Computed values

At the DFT (PBE) level, Ba2HgZnO4 (space group P4/mmm) (under +2% of biaxial strain in the (001) plane (on the ordered crystal's own axes)) shows a lattice parameter a of 4.130 Å and a unit-cell parameter c of 9.318 Å. At the r2SCAN+D3(BJ) level, the Se$_\text{F}$ defect in fluorite CaF$_2$ (1 out of 16) shows a total magnetic moment per cell of 1 Bohr magnetons and a maximum spin magnetic moment on a single atom of 0.346 Bohr magnetons. According to HSEsol, the Se$_\text{Mo}^{0}$ defect (next to 6 Te) in MoSeTe (space group P-6m2) (periodic cell with 24 atoms) has a calculated occupied-unoccupied gap of 0.000 eV. According to PBE0@PBE, BiSi$_2$NbO$_8$ (100) (space group I-4m2) (10.3 Å thin film) has a calculated band gap of 4.09 eV. According to DFT (PBEsol), a two-dimensional structure of SnZrTeSSe$_2$ has a DOS near E$_F$ (about ±0.4 eV) of 0.189 states/eV per atom and an average two-dimensional elastic modulus E$_{2D}$ of 44.71 N/m. According to DFT (PBEsol), the Sn$_\text{Ge}^{0}$ defect (next to 1 Ge and 3 Sn) in SnGe$_3$ (space group P6$_3$mc) (periodic cell with 32 atoms) has a DOS near E$_F$ (about ±0.4 eV) of 0.115 states/eV per atom. According to r2SCAN meta-GGA, MgZn7S6Se2 (space group P3m1) has a formation energy of -1.02 eV per atom. According to r2SCAN+rVV10, WPI (space group P63mc) has an average volume per atom of 20.9 Å³/atom. According to HSE06@PBE, a two-dimensional structure of In$_5$GaSe$_6$ (space group Cm) (thickness of 2 layers) (remark: doubtful) has a conduction band minimum below the vacuum level of 4.38 eV. At the PBE+D3(BJ) level, a neutral Ge-on-C antisite (next to 4 Si) in GeSiC2 (space group P3m1) (32-atom cell, from the pure elements) (remark: doubtful: it includes the strain energy of another functional's geometry) shows a defect formation energy of 4.28 eV. At the PET-OMat-S (machine-learned potential) level, the (010) surface of ScMnNi2P2 (space group Pmc21) (13.7 Å film) shows a surface energy of 1.57 J/m². According to r2SCAN meta-GGA, In$_2$AsP (11-20) (space group P3m1) (8.4 Å thin film) has a surface energy of 0.55 J/m². At the SevenNet-l3i5 (machine-learned potential) level, Bi$_4$P$_4$Te$_3$S$_3$ (space group P2/m) (remark: doubtful: it relaxed to a cell whose proportions differ from the given one's by over 8%) shows a bulk elastic modulus of 18 GPa. According to r2SCAN+D3(BJ), GaHfP$_2$F (space group Amm2) (remark: doubtful: so small a gap may close between the k-points) has a calculated band gap of 0.08 eV. According to r2SCAN meta-GGA, the Mg$_\text{Si}^{0}$ defect in chalcopyrite MgSiAs$_2$ (space group I-42d) (supercell size: 32 atoms, reference: pure elements) has a defect formation energy of 1.26 eV. At the DFT (PBE) level, RbNaTiF$_6$ (110) (space group F-43m) (12.0 Å thin film) shows a ⟨d$_{NN}$⟩ of 2.040 Å, a separation of the film's two opposite outermost atomic planes of 11.62 Å and a closest atom–atom distance of 1.825 Å. At the DFT (PBE) level, B substituting for C in Ti5C2N3 (space group R-3m) (16.7% B) shows a DOS near E$_F$ (about ±0.4 eV) of 0.317 states/eV per atom. According to DFT (PBE), C14 SrMg$_2$ (space group P6$_3$/mmc) has a lattice parameter a of 6.484 Å and a unit-cell parameter c of 10.34 Å. Experimentally, it has a = 6.439, c = 10.494 Å (MgZn2 type (C14)). According to DFT-LDA, a two-dimensional structure of BiInSe$_3$ (space group R3m) (thickness of 3 layers) (remark: doubtful) has an ionization potential of 5.31 eV. At the HSEsol level, BiSeI (010) (space group Pnma) (8.4 Å thin film) shows an ionization potential of 6.38 eV. Measurements on BiSeI (Pnma) find an ionisation energy of 6.3 eV (approximate, BiOI contamination on sample surface). According to DFT-LDA, CsICl2 (space group R-3m) has a calculated minimum vertical band gap of 2.355 eV. According to PET-OMat-S (machine-learned potential), AlCu (11-20) (space group P-6m2) (9.7 Å thin film) has a surface energy of 1.20 J/m². At the PET-OMAD-S (machine-learned potential) level, ZrTiNbN$_3$ (space group C2) shows an average volume per atom of 10.6 Å³/atom. At the DFT (PBE) level, the Va$_\text{Ta}^{0}$ defect in ZrTa$_2$C$_3$ (space group P-3m1) (periodic cell with 24 atoms) shows a DOS near E$_F$ (about ±0.4 eV) of 0.260 states/eV per atom.